Task: estimate the DFT (PBEsol) result for C54 TiSi2 (Fddd) (-1.2% biaxial strain in the (001) plane).
Answer: lowest zone-center optical phonon frequency (negative if imaginary) 195.9 cm⁻¹

Task: estimate the PET-OMat-S (machine-learned potential) result for TiNbCoAl5 (P4/mmm).
Answer: B_0 112 GPa

Q: What does DFT (PBEsol) give for Ti3C2Ga MAX phase?
A: The single-crystal elastic constant C33 is 313.4 GPa, the single-crystal elastic constant C44 is 128.1 GPa, the ν (Hill average) is 0.191, the polycrystalline longitudinal sound velocity is 8.113 km/s, the isotropic aggregate V_S is 5.016 km/s and the Debye temperature from elastic constants is 715.0 K.

Task: estimate the DFT (r2SCAN) result for tetragonal HfIrAg2 (P4/mmm).
Answer: enthalpy of formation -0.2 eV atom⁻¹

Task: estimate the optB86b-vdW result for trigonal HfTa4NbC6 (P3m1).
Answer: density of states within about 0.4 eV of the Fermi energy 0.306 states/eV per atom

Task: estimate the DFT (r2SCAN) result for AgAlSiTe3Se (P1).
Answer: enthalpy of formation -0.4 eV atom⁻¹

Task: estimate the MS-B86bl result for rhombohedral ThOsH6 (R-3m) (under biaxial strain of +3% in the (10-10) plane).
Answer: calculated energy gap 2.1 eV

Task: estimate the DFT (r2SCAN) result for Au2Al (P21/m) (remark: without LO-TO splitting).
Answer: highest optical phonon frequency at Γ 287 cm⁻¹

Q: What does DFT (r2SCAN) give for α-SrSiO3 (biaxially strained by +3.6% in the (001) plane, cell otherwise fixed)?
A: The lowest zone-center optical phonon frequency (negative if imaginary) is 77.59 cm⁻¹, the average high-frequency dielectric constant is 2.569 and the polarization-averaged long-wavelength refractive index is 1.603.
Experiment gives unstrained SrSiO3 (C2/c) a refractive index of 1.599 (at 589 nm, least principal value).

Task: estimate the WC result for cubic RbLiSeO4 (F-43m).
Answer: enthalpy of formation -1.4 eV atom⁻¹

Task: estimate the PET-OMAD-S (machine-learned potential) result for rhombohedral TlBiSTe (R3m) (remark: without LO-TO splitting).
Answer: highest optical phonon frequency at Γ 180 cm⁻¹

Q: What does DFT (r2SCAN) give for tetragonal Mg2AgInTe4 (I-42m)?
A: The a is 6.518 Å, the c-axis lattice parameter is 12.79 Å, the theoretical density is 4.779 g cm⁻³ and the mean nearest-neighbour distance is 2.801 Å.

Q: What does DFT (r2SCAN) give for Hf4PdCu (P4/mmm)?
A: The (ρλ)_c is 37.95 10⁻¹⁶ Ω m².

Q: What does r2SCAN+rVV10 give for monoclinic Zr2HfNbSe8 (C2/m)?
A: The density of states within about 0.4 eV of the Fermi energy is 0.337 states/eV per atom, the highest Gamma-point phonon wavenumber of the calculated cell is 263.0 cm⁻¹ and the mixing enthalpy with respect to P2/m ZrNbSe4 and P2/m ZrHfSe4 is 12.96 meV atom⁻¹.

Task: estimate the DFT (r2SCAN) result for hexagonal Pd6Ge2Si (P-6).
Answer: mean atomic volume 15 Å³ per atom

Task: estimate the DFT (r2SCAN) result for rhombohedral Sr2Y (R-3m) (in the unit cell of Sr2Ca).
Answer: ρ_ab (phonon-limited, 300 K) 186.8 uOhm cm, phonon-limited resistivity along the c axis at 300 K 130.2 uOhm cm, electron-phonon coupling parameter 0.835 and 300 K electron mean free path 1.700 nm

Task: estimate the PET-MAD-S 1.6 (machine-learned potential) result for tetragonal Fr2PI5 (I4mm).
Answer: enthalpy of formation -1.1 eV atom⁻¹

Task: estimate the DFT (PBEsol) result for orthorhombic Ga3PAsN (Imm2).
Answer: modulus of rigidity (Hill average) 53.71 GPa, aggregate Young's modulus Y (VRH) 136.2 GPa, ν (Hill average) 0.268, H_V (empirical estimate) 8.110 GPa, polycrystalline longitudinal sound velocity 5.714 km/s and isotropic aggregate V_S 3.217 km/s

Task: estimate the PET-MAD-S 1.6 (machine-learned potential) result for In6PAs2Sb3 (P3m1).
Answer: modulus of rigidity (Hill average) 22.49 GPa, aggregate Young's modulus Y (VRH) 58.56 GPa, single-crystal elastic constant C11 82.56 GPa, single-crystal elastic constant C12 33.35 GPa, single-crystal elastic constant C13 29.87 GPa and single-crystal elastic constant C33 92.65 GPa

Task: estimate the PBEsol+D3 result for orthorhombic CN (Pnnm) (biaxially strained by +2.4% in the (010) plane, cell otherwise fixed) (remark: doubtful: the cell may not be fully relaxed).
Answer: calculated energy gap 3.6 eV

Task: estimate the DFT (PBEsol) result for tetragonal AgAlSnS4 (I-4) (remark: without LO-TO splitting).
Answer: highest optical phonon frequency at Γ 440 cm⁻¹

Q: What does vdW-DF3-opt2 give for AgSc2AsSe2 (I-4m2) (+3% uniaxial strain along [100], other dimensions held)?
A: The E_strain is 5.238 meV atom⁻¹ and the uniaxial stress σ (positive in tension) is 2.049 GPa.

Task: estimate the hybrid DFT (HSE06) result for tetragonal MgTaCo2 (P4/mmm) (remark: doubtful).
Answer: lowest zone-center optical phonon frequency (negative if imaginary) 162.3 cm⁻¹

Task: estimate the evGW@r2SCAN result for rhombohedral Na2PbGeCl6 (R3).
Answer: calculated energy gap 6.4 eV

Task: estimate the hybrid DFT (HSE06) result for monoclinic HgZn3Te2S2 (Cm).
Answer: mixing enthalpy with respect to Cm HgZn3S4 and Cm HgZn3Te4 69.37 meV atom⁻¹

Q: What does DD-r2SCANH give for orthorhombic Bi2SiO5 (Cmc21) (uniaxial strain ∥ [100]: -3%, transverse dimensions constant)?
A: The calculated energy gap is 4.6 eV.

Q: What does ωB97X give for trigonal Cd3Mg3S2Se4 (P-3m1)?
A: The calculated energy gap is 5.8 eV.

Task: estimate the r2SCAN+rVV10 result for TaReS2Se2 (P3m1).
Answer: density of states within about 0.2 eV of the Fermi energy 0.679 states/eV per atom

Q: What does hybrid DFT (HSE06) give for monoclinic Sc2InGa2N5 (C2/m)?
A: The mean atomic volume is 11 Å³ per atom.

Task: estimate the HSE12s result for FeGa2Te4 (P-42m) (remark: not the ground state).
Answer: calculated energy gap 1.0 eV

Q: What does DFT (r2SCAN) give for Ba8Cu3Au (C2/m)?
A: The average distance d_avg from Cu to the 8 nearest atoms is 3.392 Å and the average distance d_avg from Au to the 8 nearest atoms is 3.401 Å.

Q: What does DFT (r2SCAN) give for trigonal InGa3AsSb3 (P3m1)?
A: The a is 4.318 Å, the c-axis lattice parameter is 14.30 Å, the theoretical density is 5.497 g cm⁻³ and the mean nearest-neighbour distance is 2.612 Å.